Simulation summary

Calculations on Zr₅TaSb₂ (zirconium tantalum antimonide) (space group I4/mcm, No. 140) with r²SCAN yield a nearest-neighbour Ta–Ta distance of 2.83 angstrom, a nearest-neighbour Zr–Zr distance of 2.83 angstrom, a shortest Zr–Ta distance of 2.92 angstrom and a shortest Zr–Sb distance of 2.93 angstrom. With r²SCAN+rVV10, we obtain for Cs₃Pr₂PmSe₆ (cesium praseodymium promethium selenide) (space group C2/m, No. 12) a shortest Pm–Se distance of 2.97 angstrom, a shortest Pr–Se distance of 3.00 angstrom and a shortest Cs–Se distance of 3.58 angstrom. With r²SCAN, we obtain for La2PtCu5 (space group Cmcm) a nearest-neighbour Cu–Cu distance of 2.38 angstrom, a shortest Pt–Cu distance of 2.60 angstrom, a shortest La–Cu distance of 2.98 angstrom and a shortest La–Pt distance of 3.04 angstrom. With r²SCAN, we obtain for V5Mn (space group Imma) a nearest-neighbour V–V distance of 2.51 angstrom and a shortest V–Mn distance of 2.55 angstrom. Calculations on YAuZn4 (space group Cmcm) with r²SCAN yield a nearest-neighbour Zn–Zn distance of 2.52 angstrom, a shortest Au–Zn distance of 2.59 angstrom and a shortest Y–Zn distance of 2.98 angstrom. With r²SCAN+rVV10, we obtain for CsUTiTe₅ (cesium uranium titanium telluride) (space group Pmma, No. 51) a shortest Ti–Te distance of 2.78 angstrom, a nearest-neighbour Te–Te distance of 3.07 angstrom, a shortest U–Te distance of 3.09 angstrom and a shortest Cs–Te distance of 3.92 angstrom. Calculations on Na₃Sm₂TmSe₆ (sodium samarium thulium selenide) (space group C2/m, No. 12) with r²SCAN+rVV10 yield a shortest Tm–Se distance of 2.83 angstrom, a shortest Sm–Se distance of 2.91 angstrom and a shortest Na–Se distance of 2.98 angstrom. With r²SCAN, we obtain for UKBS₄ (space group P2₁/m, No. 11) a shortest B–S distance of 1.93 angstrom, a shortest U–S distance of 2.66 angstrom and a shortest K–S distance of 3.30 angstrom. With r²SCAN+rVV10, we obtain for C₁₄H₁₈N₂O (space group P1̄, No. 2) a shortest H–N distance of 1.04 angstrom, a shortest C–H distance of 1.08 angstrom, a shortest C–O distance of 1.24 angstrom, a shortest C–N distance of 1.29 angstrom and a nearest-neighbour C–C distance of 1.38 angstrom. With r²SCAN, we obtain for Ba3Zn2Ge2 (space group C2/m) a shortest Zn–Ge distance of 2.61 angstrom and a shortest Ba–Zn distance of 3.31 angstrom. With r²SCAN+U, we obtain for Cs₃Ag₂PuCl₉ (cesium silver plutonium chloride) (space group P3̄m1, No. 164) a shortest Ag–Cl distance of 2.59 angstrom, a shortest Pu–Cl distance of 2.65 angstrom and a shortest Cs–Cl distance of 3.58 angstrom. With r²SCAN+rVV10, we obtain for Sr₂NBr (space group P6₃/mmc, No. 194) a shortest Sr–N distance of 2.62 angstrom and a shortest Sr–Br distance of 3.24 angstrom. With r²SCAN, we obtain for intermetallic HfNb₈ (space group C2/m, No. 12) a nearest-neighbour Nb–Nb distance of 2.82 angstrom and a shortest Hf–Nb distance of 2.97 angstrom. With r²SCAN+rVV10, we obtain for RbTl2NpCl6 (space group R3) a shortest Np–Cl distance of 2.73 angstrom, a shortest Tl–Cl distance of 3.13 angstrom and a shortest Rb–Cl distance of 3.15 angstrom. With r²SCAN, we obtain for SnY₄AsS₂ (space group Imma, No. 74) a shortest Y–S distance of 2.84 angstrom, a shortest Y–As distance of 2.89 angstrom and a shortest Y–Sn distance of 2.95 angstrom. With r²SCAN, we obtain for Y2FeSn4 (space group Amm2) a shortest Fe–Sn distance of 2.49 angstrom, a nearest-neighbour Sn–Sn distance of 2.96 angstrom and a shortest Y–Sn distance of 3.21 angstrom. With r²SCAN, we obtain for CsRuP₂O₈ (space group R3̄, No. 148) a shortest P–O distance of 1.48 angstrom, a shortest Ru–O distance of 1.93 angstrom and a shortest Cs–O distance of 3.13 angstrom. With r²SCAN+rVV10, we obtain for AgCeH₂Br₈ (space group P1̄, No. 2) a shortest H–Br distance of 1.45 angstrom, a shortest Ag–Br distance of 2.64 angstrom and a shortest Ce–Br distance of 2.74 angstrom. With r²SCAN, we obtain for Fe2RhPt6 (space group C2/m) a shortest Fe–Pt distance of 2.63 angstrom and a shortest Rh–Pt distance of 2.75 angstrom. With r²SCAN+rVV10, we obtain for CsRb₂TlBr₄ (cesium rubidium thallium bromide) (space group P2/m, No. 10) a shortest Rb–Br distance of 3.37 angstrom, a shortest Tl–Br distance of 3.39 angstrom and a shortest Cs–Br distance of 3.51 angstrom. With r²SCAN+U, we obtain for V₃Ti₃Li₄Sb₂O₁₆ (space group P1, No. 1) a shortest V–O distance of 1.77 angstrom, a shortest Ti–O distance of 1.85 angstrom, a shortest Li–O distance of 1.92 angstrom and a shortest Sb–O distance of 2.03 angstrom. Calculations on La2ZnBi4 (space group P-4m2) with r²SCAN+rVV10 yield a shortest Zn–Bi distance of 2.76 angstrom, a nearest-neighbour Bi–Bi distance of 3.24 angstrom and a shortest La–Zn distance of 3.34 angstrom. With r²SCAN, we obtain for intermetallic WNi₂Rh₂ (space group C2/m, No. 12) a nearest-neighbour Ni–Ni distance of 2.54 angstrom, a shortest W–Ni distance of 2.58 angstrom and a nearest-neighbour Rh–Rh distance of 2.60 angstrom. Calculations on intermetallic Sc₃CoRu₂ (space group P4/mmm, No. 123) with r²SCAN yield a shortest Sc–Co distance of 2.74 angstrom and a shortest Sc–Ru distance of 2.74 angstrom. With r²SCAN, we obtain for intermetallic SrYIn (space group P4/nmm, No. 129) a shortest Y–In distance of 3.14 angstrom and a shortest Sr–In distance of 3.36 angstrom. Calculations on intermetallic ZrPd₇Ga₂ (space group I4/mmm, No. 139) with r²SCAN yield a shortest Pd–Ga distance of 2.51 angstrom, a nearest-neighbour Pd–Pd distance of 2.82 angstrom and a shortest Zr–Pd distance of 2.82 angstrom. Calculations on AmAsO4 (space group I41/a) with r²SCAN yield a shortest As–O distance of 1.70 angstrom and a shortest Am–O distance of 2.45 angstrom. With r²SCAN, we obtain for RbAmO₃ (rubidium americium oxide) (space group Pm3̄m, No. 221) a shortest Am–O distance of 2.14 angstrom and a shortest Rb–O distance of 3.02 angstrom. With r²SCAN, we obtain for Mg3Co2Ga3 (space group Pnma) a shortest Co–Ga distance of 2.30 angstrom and a shortest Mg–Ga distance of 2.79 angstrom. With r²SCAN, we obtain for InF3 (space group Pnma) a shortest In–F distance of 2.06 angstrom. With r²SCAN, we obtain for SrBa₃Sb₂O₉ (space group P3̄m1, No. 164) a shortest Sb–O distance of 1.93 angstrom, a shortest Sr–O distance of 2.35 angstrom and a shortest Ba–O distance of 2.91 angstrom. With r²SCAN+U, we obtain for MnSO₄F (space group P1̄, No. 2) a shortest S–O distance of 1.45 angstrom, a shortest Mn–F distance of 1.84 angstrom and a shortest Mn–O distance of 1.92 angstrom.